Calculated properties

NbTiN₂ in P6₃/mmc, No. 194, (101̄1) surface by DFT (PBEsol) → γ_surf 2.18 J m⁻²
Sc3Zr4Tc16Zn in P3m1 by r2SCAN meta-GGA → bulk modulus K 209 GPa
IrOsRe₆ in P6̄m2, No. 187, (101̄3) surface by r2SCAN meta-GGA → γ_surf 3.45 J m⁻²
Ga₂BaO₄ in P3̄1m, No. 162 by r2SCANh → theoretical min. direct gap 4.49 eV, density 5.24 g/cm³, energy above the lowest-energy combination of other phases 20 meV atom⁻¹
KTlSn2O6 in Fm-3m by r2SCAN+rVV10 → formation enthalpy -1.41 eV atom⁻¹
TaFe2Ru9Ga2Al4 in P-1, (-121) surface by r2SCAN meta-GGA → work function Φ 4.51 eV
AlRb₅O₄ in P2₁/c, No. 14, temperature: 300 by Boltzmann equation in r2SCAN → κl,avg (300 K, phonon BTE, r2SCAN) 0.59 W/m-K, 300 K lattice thermal conductivity (LTC) in the lowest-κ direction from r2SCAN Boltzmann transport calculations 0.56 W/m-K, max/min LTC anisotropy at 300 K (DFT-r2SCAN + BTE) 1.09, mean phonon Γ/ω (r2SCAN, 300 K) 5.4 %, proportion of the phonon thermal conductivity due to interband tunnelling at 300 K in r2SCAN 46 %
Zr₂YB₆ in P6/mmm, No. 191 by r2SCAN meta-GGA → V/N 10.8 Å³/atom